DFT results

Within DFT (r2SCAN), In4Mg3Rh (space group I4/mmm, #139) is found to have a density of states at the Fermi level of 0.37 per eV per atom.
Within DFT (r2SCAN), Au2Si4Sr3 (space group C2/m, #12) is found to have a density of states at the Fermi level of 0.39 per eV per atom.
GeLa2Ni2Si (space group P4mm, #99) was studied in DFT (r2SCAN), where its density of states at the Fermi level equals 0.71 per eV per atom.
Ag2BiMnS4 (space group Pmn21) was studied in DFT (r2SCAN), where its density of states at the Fermi level equals 0.30 per eV per atom.
SrIn5Al (space group P4/mmm) was studied in DFT (r2SCAN), where its density of states at the Fermi level equals 0.38 per eV per atom.
Within DFT (r2SCAN), Mg17Zn11Si (space group Cm) is found to have a density of states at the Fermi level of 0.34 per eV per atom.
PdRh2V (space group P4/mmm, #123) was studied in DFT (r2SCAN), where its density of states at the Fermi level equals 0.94 per eV per atom.
Ga3Pd4Si (space group R3, #146) was studied in DFT (r2SCAN), where its density of states at the Fermi level equals 0.19 per eV per atom.